Simulation summary

Within r2SCAN ΔSCF on HSE06 geometries, the mean line of the regular Hf atoms inside the amorphous HfO2 in a stack of HfO₂/SiO₂ (La-doped) on Si(001) (remark: one small model of the interface) is found to have a difference of the Hf 4f binding energy from that of gaseous HfF4 (the solid's counted from the valence band maximum of Si, and the gas's from the vacuum level) of -8.71 eV.